Simulation summary

AgCuCoSn (F-43m)
functional: DFT-LDA
remark: doubtful: it includes the strain energy of another functional's geometry
formation energy: 0.20 eV per atom

N₄NbTa₂Zr (P2/m, #10)
functional: PW91
formation energy: -1.37 eV per atom

ordered PtP₁.₇₅Sb₀.₂₅ (R3, #146)
functional: MACE-MPA-0 (machine-learned potential)
formation energy: -0.58 eV per atom

BiCl₂P₂Ta (P6̄m2, #187)
functional: rev-vdW-DF2
formation energy: 0.01 eV per atom

Hg3SeTe2 (P3m1)
functional: PET-OMAD-S+D3(BJ) (machine-learned potential)
formation energy: -0.06 eV per atom

Ge₂SbTa (R3m, #160)
functional: DFT (PBEsol)
formation energy: 0.17 eV per atom

ordered HfTa₁.₅Nb₀.₅C₃ (Cm, #8)
functional: DFT (PBE)
formation energy: -0.77 eV per atom

AlGa₂In₃P₆ (Cm, #8)
functional: PET-MAD-S 1.6 (machine-learned potential)
formation energy: -0.45 eV per atom

ordered In₀.₅Al₀.₅As₀.₂₅Sb₀.₇₅ (Pmm2, #25)
functional: DFT (PBE)
formation energy: -0.17 eV per atom

CTiZr (R3m, #160)
functional: DFT (PBEsol)
remark: doubtful: it includes the strain energy of another functional's geometry
formation energy: -0.66 eV per atom

S₈SnZr₃ (Imm2, #44)
functional: PBE+D3(BJ)
formation energy: -1.17 eV per atom

ZrCoP (P-62m)
functional: DFT (PBE)
formation energy: -1.09 eV per atom

half-Heusler BiLuPt
functional: LAK
formation energy: -0.99 eV per atom

P₃TaVW (Cm, #8)
functional: DFT (PBEsol)
formation energy: -0.80 eV per atom

S₂SeZn₃ (Cm, #8)
functional: DFT (PBEsol)
formation energy: -0.75 eV per atom

Hf5FeSb2 (I4/mcm)
functional: DFT (PBE)
formation energy: -0.42 eV per atom

ordered Ge₀.₅Si₀.₅O₂ (P6₃mc, #186)
functional: SevenNet-0+D3(BJ) (machine-learned potential)
formation energy: -2.17 eV per atom

TaSnTe4 (P3m1)
functional: LAK
remark: doubtful: it includes the strain energy of another functional's geometry
formation energy: -0.02 eV per atom

MoTe₄Ti (P2/m, #10)
functional: rev-vdW-DF2
formation energy: -0.38 eV per atom

BiFeO₆Sr₂ (Fm3̄m, #225)
functional: RPBE
remark: not the ground state; doubtful: it includes the strain energy of another functional's geometry
formation energy: -1.72 eV per atom

ordered Sc₀.₅Ga₀.₅N (P3m1, #156)
functional: RPBE
remark: doubtful: it includes the strain energy of another functional's geometry
formation energy: -0.97 eV per atom

bismuth oxytelluride (I4/mmm, #139)
functional: r2SCAN meta-GGA
formation energy: -0.98 eV per atom

Ca2Si2AsP2Cl3 (Cm)
functional: r2SCAN meta-GGA
remark: doubtful: it includes the strain energy of another functional's geometry
formation energy: -0.93 eV per atom

NbO₈ScSi₂ (I4̄m2, #119)
functional: DFT (PBEsol)
remark: doubtful: it includes the strain energy of another functional's geometry
formation energy: -2.93 eV per atom